First-principles data

Within PET-OMAD-S (machine-learned potential), orthorhombic TiTa (space group Cmmm) is found to have an E$_{form}$ of 0.0 eV/atom.
Within PBE+D3(BJ), monoclinic ZrVSe$_{2}$Te$_{2}$ (space group Pm) is found to have a D(E) averaged from about 0.2 eV below to about 0.2 eV above E$_{F}$ of 0.520 states/eV per atom, a DOS spin polarization near E$_{F}$ of 56.08 % and a maximum spin magnetic moment on a single atom of 1.338 μB.
Within MACE-MPA-0 (machine-learned potential), tetragonal ZnCuTe$_{2}$ (space group P4/mmm) is found to have a V/N of 22 A^3/atom.
trigonal InAl$_{2}$N$_{3}$ (space group P3m1) was studied in DFT-LDA, where its V/N equals 12 A^3/atom.